DFT results

Formula	Space group	Functional	Result
monoclinic MoYBa₂O₆	P2₁/c	r2SCAN+U	Mo–O nearest-neighbor distance 1.92 Å; Y–O nearest-neighbor distance 2.20 Å; Ba–O nearest-neighbor distance 2.86 Å
Sc3SBr7	P3m1	r2SCAN+rVV10	Sc–S nearest-neighbor distance 2.48 Å; Sc–Br nearest-neighbor distance 2.65 Å
monoclinic PbV₂O₁₀P₂	P2₁/c	r2SCAN+U	energy above the convex hull 0.0 meV per atom; mass density 4.66 g/cm^3; DFT+SOC formation energy -2.382 eV/atom
monoclinic Zr₂CrNa₂Se₆	C2/m	r2SCAN	net magnetic moment μ 0.00 μB per atom
Ni2PtSi2	P4/mbm	r2SCAN	electronic density of states N(E_F) with SO coupling 0.13 per eV per atom; cohesion energy calculated with SO coupling 5.20 eV/atom
monoclinic Ca₃OSe₂	C2/c	r2SCAN	electron band mass 1.10 mₑ
hexagonal InCa₃Na₃P₄	P6₃mc	r2SCAN	In 5s orbital occupancy per atom 1.0; mean energy of the filled indium 5s states measured from the valence band edge -6.72 eV; In 5p orbital occupancy per atom 2.1; P 3p orbital occupancy per atom 4.6; mean energy of the filled phosphorus 3p states measured from the valence band edge -1.50 eV
monoclinic Cu₂SeF	C2/m	r2SCAN	resistivity–mean free path product along the worst axis 76.5 ×10⁻¹⁶ Ω m²
monoclinic C₅H₅ClCuN₂O₃	C2/c	r2SCAN+rVV10	pressure coefficient of the band gap dE_g/dP -8.0 meV/GPa; calculated band-gap deformation potential dE_g/d ln V 0.14 eV; calculated rate of change of the minimum vertical gap with the natural logarithm of volume 0.15 eV; d ln μ/d ln V of the magnetic moment μ 0.01; bulk modulus 17.5 GPa
CuCrGeS4	Imma	r2SCAN	K_0 95 GPa
NiPd4Cu4	I4/mmm	r2SCAN	K_0 173 GPa
tetragonal Ag₂YLaAs₄	P4mm	r2SCAN	average interband ε₂ between 800 and 2500 nm 11
Tl3MnCl6	P-1	HSE06	calculated smallest direct gap 0.98 eV; calculated E_g (with SOC) 0.91 eV
Te2Br	Pnma	r2SCAN+rVV10	pressure coefficient of the band gap dE_g/dP -168 meV/GPa; calculated band-gap deformation potential dE_g/d ln V 3.34 eV; calculated rate of change of the minimum vertical gap with the natural logarithm of volume 3.29 eV; bulk modulus 19.9 GPa
monoclinic FeMgY₄	C2/m	r2SCAN	largest magnetic moment from the spin density integrated over an atomic sphere 2.32 Bohr magnetons
orthorhombic Au₃RuNb₁₂	Pmmm	r2SCAN	Fermi-level density of states 1.13 per eV per atom
tetragonal CoScBN	P4/nmm	r2SCAN	interband part of Im ε(ω) at a photon energy of 3 eV 11; interband part of Im ε(ω) at a photon energy of 5 eV 9.2
monoclinic C₆H₆AgLiN₄	P2₁/c	r2SCAN+rVV10 shifted to the HSE06 gap	principal index of refraction at λ = 589 nm with vibration direction 35° from c 1.63; refractive index at 589 nm for light polarized at 32° to a 1.67; index of refraction for b-polarized light (589 nm) 1.71
K2GeSi3O9	P63/m	r2SCAN shifted to the HSE06 gap	ordinary-ray index of refraction at a wavelength of 589 nm 1.62; index of refraction for c-polarized light (589 nm) 1.63
tetragonal ZnIr₃Hf₄	I4/mmm	r2SCAN	C11 268 GPa; C12 111 GPa; C13 129 GPa; C33 204 GPa; C44 44.9 GPa; C66 54.6 GPa
orthorhombic Zn₂NiHf	Cmcm	r2SCAN	Ni–Zn nearest-neighbor distance 2.42 Å; Hf–Ni nearest-neighbor distance 2.58 Å
NaTlRuF6	P312	r2SCAN	electron DOS mass m_de 6.0 mₑ; N_c at room temperature 3.7e+20 per cm³; splitting between the lowest CB and the next like-spin CB 0.01 eV; separation between E_c↑ and E_c↓ 1.66 eV; effective hole mass 13 mₑ; m_dh* 8.8 mₑ
rhombohedral CoFe₆	R3̄m	r2SCAN	E_f -0.07 eV/atom
hexagonal Sn₂V₆YGe₄	P6/mmm	r2SCAN	lightness (L*) 75; colour parameter a* 1; b* value 6; C* value in CIELAB color space 6